Simulation summary

r²SCAN+rVV10 predicts that Sn4SbTe5 [I4/m] has a field gradient Vzz (Sn) of -2.05 ×10²¹ V/m², a field gradient's asymmetry (Sn) of 0.72, a field gradient Vzz (Sb) of -16.8 ×10²¹ V/m², a field gradient's asymmetry (Sb) of 0.00, a quadrupole coupling size (Sb) of 220 MHz and a highest NQR line (Sb) of 66.1 MHz. r²SCAN + SOC predicts that K2BeSi4O10 [P21/c] has a valence spin splitting of 0.00 meV, a valence spin splitting coefficient α of 0.00 eV Å, a conduction spin splitting of 0.00 meV and a conduction spin splitting coefficient α of 0.00 eV Å. DFT-r2SCAN gives TmP5O14 [C2/c] a hole mass (along c) of 3.6 m_e, a hole mass (along a) of 11 m_e and a hole mass (along b) of 14 m_e. r²SCAN+rVV10 gives Rb3Bi2USe6 [C2/m] a magnetic moment of 0.00 μB/atom.